DFT results

Formula & Space group & Theory & ρλ along the worst axis [×10⁻¹⁶ Ω m²] \\
\hline
Ca2RuSi2 & C2/m & r2SCAN meta-GGA & 39.4 \\
Y2Pd9Sn & P4/mmm & r2SCAN meta-GGA & 25.3 \\